TASK gives an O monovacancy near the interface of Al₂O₃-capped, In-terminated InAs(001) (0.4 Å into the amorphous Al2O3 from interface 1, the upper cation-terminated (001) face of InAs against Al2O3) (remark: one site in one model; includes a wider rearrangement of the stack; a lower structure may be missing; the same calculation in HSE06 missed its lab check) a transition level above valence band of InAs (+2/0) of 0.42 eV. harmonic transition-state theory on r²SCAN+rVV10//rev-vdW-DF2 gives Si₃H₈* → SiH₃SiH₂SiH₂* + H*, Ni/Si-terminated NiSi(111), 1.9 acac nm⁻² precoverage (1.54 nm² cell, acac: acetylacetonate) (remark: the same calculation in rev-vdW-DF2 missed its lab check on clean surfaces' barriers; an adsorbed state may be short-lived) a log10 of the forward rate constant in s⁻¹ (200 °C) of 9.8, a log10 of the forward rate constant in s⁻¹ (300 °C) of 10.3 and a log10 of the forward rate constant in s⁻¹ (400 °C) of 10.6. r²SCAN predicts that an O atom (bonded to 2 In and 1 Ga; 2.89 Å from the defect) at interstitial H (charge +1; as a hydroxyl; nearest metals Ga at 2.4 Å, In at 2.6 Å, In at 2.7 Å, In at 2.9 Å and In at 3.1 Å) in amorphous indium-gallium oxide (3:1 In:Ga) (remark: such values missed their lab check; a learned potential made the glass) has a quadrupole coupling C_Q of ¹⁷O of 6.29 MHz and a field-gradient asymmetry η of 0.42. PBEsol on r²SCAN geometries gives a substitutional Cr impurity at the Pt site in cubic PtAl₂ (platinum dialuminide) (space group Fm3̄m) (Δμ_i ≤ 0 and vacancy E_f ≥ 0 as the only bounds on the rich limits, no limits from other compounds) (remark: not checked against measurements) a solution energy (Pt-rich, Cr from bulk Cr) of 4.33 eV and a solution energy (Al-rich, Cr from bulk Cr) of 1.74 eV. r²SCAN-D4/SMD//B3LYP-D4 predicts that Zn–S bond oxidation in Zn(OH)(H₂O)₂-SH (ZnS cluster model) by aqueous H₂O₂ (3 more waters included explicitly, 1 mol dm⁻³ etchant, oxidation proceeds stepwise) (remark: this method missed its lab check; the metal has fewer neighbors than in many solids, so may react far more easily than its film; the metal may hold too few waters; ωB97M-V's barriers on metals are below measured ones) has a Gibbs energy barrier at 25 °C (largest rise from the reactants or any minimum reached first) of 71.3 kJ/mol and a log10 of the Eyring rate per bond in s⁻¹ (25 °C, 1 mol/L of etchant) of 0.3. ωB97X-D3(BJ) predicts that the product complex (PC) for the ligand exchange MoH(O)₂Cl(g) + AlH₃(g) → MoH₂(O)₂(g) + AlH₂Cl(g) (singlet state) has a Al-Cl distance (bond that the reaction forms) of 2.41 Å and a Al-Cl Mayer bond order (bond that the reaction forms) of 0.46. DD-r²SCAN predicts that the complex formed by a vacancy on the Al sublattice and a substitutional Y impurity at the Al site in α-alumina (space group R3̄c) (most favourable atomic arrangement for each defect charge) (remark: not checked against measurements) has a relaxation volume (charge -1, Fermi level at the valence band top) of 15.6 Å³, a relaxation volume (charge -1, Fermi level at the conduction band bottom) of 7.6 Å³, a slope of the formation energy with tensile biaxial strain in the (001) plane (charge -1, Fermi level at the valence band top) of -379 meV/%, a slope of the formation energy with tensile strain under uniaxial stress along [100] (charge -1, Fermi level at the valence band top, minimum over orientations) of -222 meV/% and a slope of the formation energy with tensile strain under uniaxial stress along [100] (charge -1, Fermi level at the valence band top, maximum over orientations) of -39 meV/%. HSE06 on r²SCAN geometries predicts that a Zn atom (bonded to 5 O; 2.50 Å from the defect) at interstitial H (charge +1; as a hydroxyl; nearest metals Zn at 2.2 Å, Zn at 2.3 Å, Zn at 2.5 Å, Zn at 2.7 Å and Zn at 2.7 Å) in amorphous indium-zinc oxide (1:3 In:Zn) (remark: such values missed their lab check; a learned potential made the glass) has a quadrupole coupling C_Q of ⁶⁷Zn of 21.6 MHz.